Calculated properties

We ran r2SCAN on HSE06 geometries on substitutional Os on the Ga site (Os_Ga) in indium gallium zinc oxide (InGaZnO₄) in #10 (Ga and Zn arranged in rows, 0 charge state, total spin 3/2, symmetry close to Cs) and found that its total spin-up minus spin-down population of the Ga atoms is 0.04 electrons, its total spin-up minus spin-down population of the In atoms is 0.01 electrons, its total spin-up minus spin-down population of the O atoms is 0.74 electrons, its total spin-up minus spin-down population of the Os atoms is 2.12 electrons and its total spin-up minus spin-down population of the Zn atoms is 0.09 electrons.
When a pair made of substitutional Si on the Ga site and substitutional Li on the Ga site (Si_Ga–Li_Ga) in gallium nitride (GaN) (Q = +1, S = 1, ~C1) is calculated with DD-PBE0 on HSE06 geometries, the total spin-up minus spin-down population of the Ga atoms is -0.03 electrons, the total spin-up minus spin-down population of the Li atoms is 0.06 electrons, the total spin-up minus spin-down population of the N atoms is 1.98 electrons and the total spin-up minus spin-down population of the Si atoms is 0.00 electrons.
When P on Ga's site in zinc-blende GaP in F-43m (charge -1, spin 1/2, about C3v symmetry) is calculated with r2SCAN on HSE06 geometries, the total spin-up minus spin-down population of the Ga atoms is 0.13 electrons and the total spin-up minus spin-down population of the P atoms is 0.87 electrons.
When In on Ga's site next to a vacancy of O in beta-Ga2O3 in C2/m (charge +1, spin 1/2, on the Ga site with 4 O at a mean 1.84 Å and the O site with 3 Ga at a mean 1.91 Å, about Cs symmetry) is calculated with PBEsol on HSE06 geometries (remark: this charge is never the stable one), the total spin-up minus spin-down population of the Ga atoms is 0.20 electrons, the total spin-up minus spin-down population of the In atoms is 0.36 electrons and the total spin-up minus spin-down population of the O atoms is 0.45 electrons.
When Ga on Sn's site next to a vacancy of O in rutile SnO2 in P42/mnm (charge +2, spin 1/2, about Cs symmetry) is calculated with PBEsol on HSE06 geometries, the total spin-up minus spin-down population of the Ga atoms is -0.01 electrons, the total spin-up minus spin-down population of the O atoms is 1.03 electrons and the total spin-up minus spin-down population of the Sn atoms is -0.03 electrons.
We ran PBEsol on HSE06 geometries on a pair made of substitutional Zr on the Si site and substitutional Ga on the Si site (Zr_Si–Ga_Si) in α-quartz SiO₂ (q = 0, S = 1/2, approximately C1 symmetry) (remark: HSE06, which gave the structure, may spread the hole too far) and found that its total spin-up minus spin-down population of the Ga atoms is -0.01 electrons, its total spin-up minus spin-down population of the O atoms is 1.01 electrons, its total spin-up minus spin-down population of the Si atoms is 0.00 electrons and its total spin-up minus spin-down population of the Zr atoms is -0.01 electrons.
When Ga on Zr's site in monoclinic ZrO2 in P21/c (charge 0, spin 1/2, about C1 symmetry) is calculated with HSE06 (remark: a lower, rearranged state exists), the total spin-up minus spin-down population of the Ga atoms is -0.01 electrons, the total spin-up minus spin-down population of the O atoms is 1.03 electrons and the total spin-up minus spin-down population of the Zr atoms is -0.03 electrons.
When a pair made of H at an interstitial site and substitutional Ga on the Si site (Hᵢ–Ga_Si) in zinc-blende SiGe (atomically ordered alloy, nearly Cs-symmetric defect with q = -1 and S = 1/2) is calculated with PBEsol on HSE06 geometries (remark: this charge is never the stable one; probably depends on the cell's size), the total spin-up minus spin-down population of the Ga atoms is 0.01 electrons, the total spin-up minus spin-down population of the Ge atoms is 0.36 electrons, the total spin-up minus spin-down population of the H atoms is 0.04 electrons and the total spin-up minus spin-down population of the Si atoms is 0.60 electrons.
When a pair made of substitutional Sc on the Mg site and substitutional Ga on the Mg site (Sc_Mg–Ga_Mg) in magnesium oxide (MgO) (spin-1/2 center with charge -1 and roughly C_2v symmetry) is calculated with PBEsol on HSE06 geometries (remark: not a gapped ground state in this method), the total spin-up minus spin-down population of the Ga atoms is 0.04 electrons, the total spin-up minus spin-down population of the Mg atoms is 0.22 electrons, the total spin-up minus spin-down population of the O atoms is 0.26 electrons and the total spin-up minus spin-down population of the Sc atoms is 0.48 electrons.
We ran HSE06 on a pair made of substitutional Mg on the In site and substitutional Ga on the In site (Mg_In–Ga_In) in bixbyite In₂O₃ (0 charge state, spin-1/2, at In sites with 6 and 6 O neighbors at average distances of 2.18 and 2.19 Å respectively, near-C1 symmetry) (remark: a lower, rearranged state exists) and found that its total spin-up minus spin-down population of the Ga atoms is -0.01 electrons, its total spin-up minus spin-down population of the In atoms is -0.01 electrons, its total spin-up minus spin-down population of the Mg atoms is -0.01 electrons and its total spin-up minus spin-down population of the O atoms is 1.03 electrons.